Simulation summary

We ran RPBE on rescaled r²SCAN geometries on (111) cleavage with Hf replacing Co atoms at the fracture plane in cobalt disilicide (space group Fm-3m) (CaF2-type structure, Hf areal density 2.05 nm⁻² or 1 per 4 in-plane primitive cells, neutral supercell, cut between layers spaced 1.53 Å, Si outermost on both faces) (remark: not checked against measurements) and found that its change in the relaxed work of separation per Hf atom (its segregation energy from the crystal to the new surface, negative if it embrittles) is -1.43 eV, its relative change in the relaxed work of separation (from the pure crystal's) is -17.4 % and its relaxed work of separation (both faces together) is 2.17 J/m².